First-principles data

At the DFT-HSE06 level, a complex of Hf-site Sr and O-site F in monoclinic HfO₂ (remark: the host may rearrange around F_O–Sr_Hf(+2); a lower state of F_O–Sr_Hf(+2) may be missing; the host may rearrange around Sr_Hf(+1)) shows an association energy (isolated defects minus complex) for (F_O–Sr_Hf) (q = +2) from F_O (q = +1) + Sr_Hf (q = +1) of 0.42 eV.

At the PBE0 level, a complex of interstitial K and Si-site Al in α-quartz SiO₂ shows an association energy (isolated defects minus complex) for (Al_Si–Kᵢ) (q = +1) from Al_Si (q = 0) + Kᵢ (q = +1) of 0.51 eV and an association energy (isolated defects minus complex) for (Al_Si–Kᵢ) (q = 0) from Al_Si (q = -1) + Kᵢ (q = +1) of 1.27 eV.

According to DFT-r2SCAN, a complex of interstitial F and a missing Si atom in zinc blende SiGe [F4̄3m, No. 216] (ordered alloy) (remark: v_Si–F_i(-2) can rearrange into a lower defect; F_i can rearrange into a lower defect) has an association energy (isolated defects minus complex) for (v_Si–Fᵢ) (q = -2) from v_Si (q = -1) + Fᵢ (q = -1) of 0.75 eV.

According to PBE0, a complex of interstitial F and O-site C in monoclinic ZrO₂ [P2₁/c, No. 14] (remark: C_O–F_i can rearrange into a lower defect; F_i can rearrange into a lower defect) has an association energy (isolated defects minus complex) for (C_O–Fᵢ) (q = -3) from C_O (q = -2) + Fᵢ (q = -1) of -0.15 eV.

According to PBE0, La on Al's site next to a vacancy of Al in α-Al2O3 [R-3c] (remark: La_Al–v_Al(+2) can rearrange into a lower defect; the host may rearrange around La_Al–v_Al(+2); La_Al–v_Al can rearrange into a lower defect; the host may rearrange around v_Al(+1); v_Al can rearrange into a lower defect) has an association energy (isolated defects minus complex) for (La_Al–v_Al) (q = +2) from La_Al (q = +1) + v_Al (q = +1) of 1.72 eV.

According to PBE0, F on O's site next to interstitial F in InGaZnO4 [P2/m] (an ordered alloy) (remark: F_i(+1) can rearrange into a lower defect; F_i can rearrange into a lower defect) has an association energy (isolated defects minus complex) for (F_O–Fᵢ) (q = +2) from F_O (q = +1) + Fᵢ (q = +1) of 0.12 eV.

At the DFT-HSE06 level, a complex of interstitial H and In-site Sn in zinc blende InP shows an association energy (isolated defects minus complex) for Fermi level at the valence band maximum of -0.29 eV, an association energy (isolated defects minus complex) for Fermi level in the middle of the gap of -0.29 eV, an association energy (isolated defects minus complex) for Fermi level at the conduction band minimum of 0.86 eV and an association energy (isolated defects minus complex) for neutral defects of 0.91 eV.

According to DFT-HSE06, a complex of a missing O atom and Ga-site Ca in beta-Ga₂O₃ has an association energy (isolated defects minus complex) for Fermi level at the host's own trapped hole's level of 0.47 eV, an association energy (isolated defects minus complex) for Fermi level in the middle of the gap of 1.03 eV, an association energy (isolated defects minus complex) for Fermi level at the conduction band minimum of 0.50 eV and an association energy (isolated defects minus complex) for neutral defects of 2.28 eV.

According to DFT-HSE06, a complex of O-site C and Hf-site Al in ZrHfO₄ [Pc, No. 7] (ordered alloy) has an association energy (isolated defects minus complex) for Fermi level at the conduction band minimum of -0.27 eV and an association energy (isolated defects minus complex) for neutral defects of 3.36 eV.

According to DFT-r2SCAN, Al on Ga's site next to interstitial F in wurtzite GaN [P63mc] (remark: Al_Ga–F_i can rearrange into a lower defect; F_i can rearrange into a lower defect) has an association energy (isolated defects minus complex) for (Al_Ga–Fᵢ) (q = +1) from Al_Ga (q = 0) + Fᵢ (q = +1) of 0.29 eV and an association energy (isolated defects minus complex) for (Al_Ga–Fᵢ) (q = -1) from Al_Ga (q = 0) + Fᵢ (q = -1) of 0.32 eV.

At the DFT-HSE06 level, the Sb–vacancy pair in diamond-cubic Ge shows an association energy (isolated defects minus complex) for (Sb_Ge–v_Ge) (q = 0) from Sb_Ge (q = +1) + v_Ge (q = -1) of 1.05 eV, an association energy (isolated defects minus complex) for (Sb_Ge–v_Ge) (q = -1) from Sb_Ge (q = +1) + v_Ge (q = -2) of 1.18 eV, an association energy (isolated defects minus complex) for (Sb_Ge–v_Ge) (q = -2) from Sb_Ge (q = +1) + v_Ge (q = -3) of 1.41 eV and an association energy (isolated defects minus complex) for (Sb_Ge–v_Ge) (q = -3) from Sb_Ge (q = +1) + v_Ge (q = -4) of 1.57 eV.

According to PBE0, O on N's site next to Ti on Al's site in wurtzite AlN [P63mc] has an association energy (isolated defects minus complex) for (O_N–Ti_Al) (q = +2) from O_N (q = +1) + Ti_Al (q = +1) of -0.76 eV, an association energy (isolated defects minus complex) for (O_N–Ti_Al) (q = +1) from O_N (q = +1) + Ti_Al (q = 0) of 0.30 eV, an association energy (isolated defects minus complex) for (O_N–Ti_Al) (q = 0) from O_N (q = +1) + Ti_Al (q = -1) of 1.21 eV and an association energy (isolated defects minus complex) for (O_N–Ti_Al) (q = -1) from O_N (q = 0) + Ti_Al (q = -1) of 1.23 eV.